Simulation summary

* La3Ge2Si in Cmcm, (010) surface: r2SCAN adsorption energy of whole N2 in r2SCAN -1.09 eV